First-principles data

Formula & Case & Method & Remark & ¹⁷O quadrupolar coupling constant C_Q [MHz] & Asymmetry parameter of the nuclear quadrupole interaction \\
\hline
a-InGaZnO$_{4}$ (cooling rate 3 K/ps) & O atom (of a hydroxyl; neighbours Zn at 2.11 Å (which has 5 O), In at 2.24 Å (6 O), Zn at 2.48 Å (5 O); H at 0.988 Å; 0.99 Å from the defect) at interstitial H (charge -1; as a hydroxyl; nearest metals In at 2.5 Å, In at 2.5 Å, In at 2.7 Å, Zn at 2.8 Å and Zn at 2.8 Å) & LAK on r2SCAN geometries & such values missed their lab check; a learned potential made the glass; it may ionize in a larger cell; metals trap two of the electrons, and in HSE06 such forms are almost never as stable as charge +1; includes a lasting rearrangement of the glass & -5.55 & 0.61 \\